Calculated properties

PBEsol on r2SCAN+rVV10 geometries gives a CaTiO3/CaHfO3 superlattice (perovskite structure, (001) orientation) (alternating 1 and 1 cation layers, zero stress, space group P21, pseudocubic axes with a ≤ b) (remark: not checked against measurements) a mean Born effective charge of Hf along a of 5.57 e, a mean Born effective charge of Hf along b of 5.68 e, a mean Born effective charge of Hf along c of 6.38 e, a mean Born effective charge of O along a of -2.76 e, a mean Born effective charge of O along b of -2.79 e and a mean Born effective charge of O along c of -2.84 e.
LAK on r2SCAN geometries gives an O atom (bonded to 2 In and 1 Ga; 2.59 Å from the defect) at interstitial H (charge -1; as H on metal; nearest metals In at 1.9 Å, In at 2.1 Å, Ga at 2.3 Å, Ga at 2.6 Å and In at 2.8 Å) in non-crystalline In–Ga–Zn oxide with [In]:[Ga]:[Zn] = 10:1:1 (remark: such values missed their lab check; a learned potential made the glass; usually not the lowest form at this charge) a quadrupole coupling C_Q of ¹⁷O of 4.33 MHz.
HISS gives a Si dangling bond (backed by two C and one N) with As in place of the Si near the interface of nitrided SiO2 on 4H-SiC(11-20) (0.7 Å into the 4H-SiC from interface 2) (remark: one site in one model; one charge is only metastable; the same calculation in HSE06 missed its lab check) a transition level above valence band of 4H-SiC (0/-1) of 4.46 eV, a transition level above valence band of 4H-SiC (0/-2) of 4.34 eV and a transition level above valence band of 4H-SiC (-1/-2) of 4.23 eV.
G0W0@ωB97X-D3(BJ)//ωB97X-D3(BJ) gives gaseous Li(MeCp) (name: (methylcyclopentadienyl)lithium) (remark: not checked against measurements) a binding energy of occupied level 2 (counted from the highest, with levels of like energy grouped) of 7.9 eV, a binding energy of occupied level 3 (counted from the highest, with levels of like energy grouped) of 11.8 eV, a binding energy of occupied level 4 (counted from the highest, with levels of like energy grouped) of 12.1 eV, a binding energy of occupied level 5 (counted from the highest, with levels of like energy grouped) of 12.1 eV, a binding energy of occupied level 6 (counted from the highest, with levels of like energy grouped) of 12.8 eV and a binding energy of occupied level 7 (counted from the highest, with levels of like energy grouped) of 14.1 eV.
r2SCAN+rVV10 gives the reaction SiH4(g) → SiH3* + H* (dissociative adsorption) at the two atoms of one dimer (bare Ge and bare Ge) on (001)-oriented silicon substrate with a clean 2×1 germanium cap three atomic layers thick (slab model with a 2.36 nm² lateral cell) a Si-Ge distance at the transition state (a bond that the reaction forms) of 2.69 Å, a H-Ge distance at the transition state (a bond that the reaction forms) of 1.66 Å, a Si-H distance at the transition state (a bond that the reaction breaks) of 1.80 Å and a lower bound on the transition state's imaginary frequency of 285 cm-1.
r2SCAN+rVV10 gives the reaction AlBr3* → Al vacancy + AlBr3(g) at a top Al atom (originally bonded to 5 F) on α-AlF3(11-20) (1.39 nm² cell) (remark: not checked against measurements; a state may be metastable) a desorption energy of the etch product of 3.24 eV.
HISS predicts that missing O atom near the interface of amorphous ZrO2 with amorphous Al2O3 (5.2 Å into the amorphous Al2O3 from interface 1, total charge +2, reaction: H in the O vacancy + H on a nearby anion → the vacancy + H2) (remark: one path at one site in one model; the vacancy has moved by the end; the end differs between HSE06 and r2SCAN; not checked against measurements) has a reverse barrier of 3.10 eV and a reaction energy (final less initial state) of -2.00 eV.
ωB97M-V//ωB97X-D3(BJ) gives the gas-phase dissociative electron attachment e⁻ + MnCp(CO)2(NH3) → Mn(CO)2(NH3)⁻ + Cp (remark: not checked against measurements; the double hybrid and the other functionals disagree; a ground state's spin is unsure; spin-contaminated) a thermochemical threshold energy at 0 K of 3.61 eV.
r2SCAN predicts that P segregant at the Σ11 (113)[1-10] STGB in fcc Ag (Ag-site substitution at the loosest site, GB area per solute 0.70 nm²) (remark: this method missed its lab check) has a segregation energy from a substitutional site in bulk Ag (negative if bound) of 0.12 eV.
r2SCAN + harmonic transition-state theory gives a regular O atom near the interface of amorphous Al2O3 on ZnO(11-20) (5.3 Å into the amorphous Al2O3 from interface 2, total charge +1, reaction: among the atoms of O-H, a step that breaks O-Al, Al-O, Al-O, Al-O and O-H and forms O-H, Al-O, Al-O, Al-O, Al-O and Al-O) (remark: one path at one site in one model; a more direct path may be much lower; HSE06 and r2SCAN have different tops; only H's modes are counted; no tunnelling; not checked against measurements) a kinetic isotope effect on the forward rate, hydrogen over deuterium (at 125 °C) of 3.6, a kinetic isotope effect on the forward rate, hydrogen over deuterium (at 400 °C) of 2.3, a kinetic isotope effect on the reverse rate, hydrogen over deuterium (at 125 °C) of 3.2 and a kinetic isotope effect on the reverse rate, hydrogen over deuterium (at 400 °C) of 2.1.
r2SCAN+rVV10 gives initially bare Nb(110), after adsorbing 6.5 F per nm² (0.92 nm² cell) a number of broken back bonds in the cell of 0.
HSE06-D3(BJ)//r2SCAN+rVV10 predicts that the etch step (*N)2(*NH)Si(NH2) + HF(g) + NH3(g) → (*N)2(*NH)SiF + NH3(g) + NH3(g) (HF replacing NH2, with NH3 as the proton's relay) on Si3N4 (amorphous, surface NH2: 4.3 nm⁻², surface NH: 4.3 nm⁻²) (surface Si with pre-reaction bonds to N of 1.71, 1.71, 1.81 and 1.85 Å, of which the 1.71 Å one breaks, lateral cell area 1.16 nm²) (remark: not checked against measurements; a proton is already shared or passed in the adsorbed state; one patch of a glass that a learned potential made; one site of one small amorphous model; the surface is metastable, as it has a lower form) has a co-adsorption energy of both molecules before reaction (negative if bound) of -1.60 eV.
HSE06 on r2SCAN geometries gives a Zn atom (bonded to 4 O at 1.95 to 2.09 Å) in amorphous Ga-Zn oxide (Ga:Zn = 2:1) (defect-free, quenched sample 4) (remark: such values missed their lab check; a learned potential made the glass) a quadrupole coupling C_Q of ⁶⁷Zn of 13.4 MHz.
r2SCAN+rVV10 gives antipolar orthorhombic (Pbca) HfO2 co-doped with 6.25 cat.% Al and 6.25 cat.% P (σ = 0, single SQS configuration, Hf28Al2P2O64) an effective coordination number of O of 3.0 and a mean bond length of O of 2.034 Å.
PBEsol ΔSCF on r2SCAN+rVV10 geometries gives an O atom (bonded to H and P; one of 2 alike) of intact adsorbed BuPO3H2 on bare Mo(110) (coverage 0.65 per nm²) (remark: not checked against measurements) a core-level O 1s binding-energy shift (relative to O bonded to H and P in gaseous BuPO3H2, after adding the adsorbate-free surface's work function) of -1.52 eV.
rev-vdW-DF2 predicts that the band of the O-H stretch of hydrogen-bonded OH bonded to Si (the 2nd highest in wavenumber of 4 such; one mode per cell) at the reacting site before the step Si-O-H* + HfCl4 → Si-O-HfCl3* + HCl (earlier: SiCl4 binds at O-H and loses Cl as HCl, then H2O replaces the grafted group's Cl with OH, releasing HCl (three times)) on (101) surface of α-cristobalite SiO2 with 4.9 Q³ silanols/nm² (computational cell 1.6 nm² in area) (remark: not checked against measurements) has an infrared intensity (per cell, field normal to the surface) of 90 km/mol.
harmonic transition-state theory on r2SCAN+rVV10//rev-vdW-DF2 gives *AlClI3 → *AlI3 + *Cl on NiAl(100) (Al-terminated) (remark: the same calculation in rev-vdW-DF2 missed its lab check on barriers) a log10 of the backward rate constant in s⁻¹ (300 °C, per site at unit coverages) of 11.1.
HSE06 on r2SCAN geometries predicts that an O atom (bonded to 4 In; 3.00 Å from the defect) at an O vacancy (charge +2; the missing O was bonded to 3 In and 1 Ga; nearest metals In at 2.3 Å, In at 2.4 Å, Ga at 2.4 Å, In at 2.5 Å and Ga at 3.7 Å) in non-crystalline In–Ga–Zn oxide with [In]:[Ga]:[Zn] = 3:2:1 (remark: such values missed their lab check; a learned potential made the glass) has a quadrupole coupling C_Q of ¹⁷O of -2.58 MHz.
PBEsol on r2SCAN geometries predicts that Os impurity in Ti5Si3 (pentatitanium trisilicide) (P63/mcm) (chemical potentials bounded by the elemental phases or spontaneous vacancy formation, competing compounds not considered) (remark: the same calculation in r2SCAN missed its lab check) has an equilibrium activation energy of diffusion by Ti vacancies, from its most stable site (Ti-rich) of 6.54 eV and an equilibrium activation energy of diffusion by Ti vacancies, from its most stable site (Si-rich) of 4.77 eV.
PBEsol predicts that a single Ni adatom at a square-microfacet (A-type) step on the Ir(111) surface (remark: functionals disagree on its spin) has an energy at the step's foot relative to the terrace of -1.163 eV.
rev-vdW-DF2 on r2SCAN+rVV10 geometries predicts that the reaction Si-N + HCl → Si-Cl + H-N of one molecule with one Si-N bond in Si2N2O glass (at one Si–N bond (1.73 Å) chosen for its low-lying transition state, where the attacked Si has 1 O and 3 N neighbors and the leaving N has 3 Si, at 93° and 156° to the bond) (remark: the same calculation in r2SCAN+rVV10 missed its lab check on reaction energies; a learned potential made the glass; the attacked bond doesn't fully break) has a reaction energy (from the free gas and the empty glass, negative if favourable) of 0.07 eV.
r2SCAN+rVV10 on rescaled rev-vdW-DF2 geometries predicts that Ga substituting for one Ti atom 2.2 Å below the (100) surface of TiN (remark: the same calculation in rev-vdW-DF2 missed its lab check on pure metals) has a substitution energy (Ga taken from gaseous GaH3 minus 3/2 H2, Ti returned to solid Ti) of 2.95 eV and a segregation energy (from the like site 4.2 Å deep, negative if this site is favored) of 0.12 eV.
G0W0@ωB97X-D3(BJ)//ωB97X-D3(BJ) predicts that gaseous Ge(SH)4 (name: tetrakis(sulfanyl)germane) (remark: not checked against measurements) has a binding energy of occupied level 10 (counted from the highest, with levels of like energy grouped) of 22.6 eV and a binding energy of occupied level 11 (counted from the highest, with levels of like energy grouped) of 24.0 eV.
RPBE predicts that Ni on a Cu site at the Σ5 (310)[001] symmetric tilt grain boundary of θ-phase CuAl2 (areal solute density 1/0.91 nm⁻²) (remark: not checked against measurements) has a Rice-Wang change in the work of separation per solute atom (negative if embrittling) (solute at its most stable site on either fracture surface) of 0.02 eV.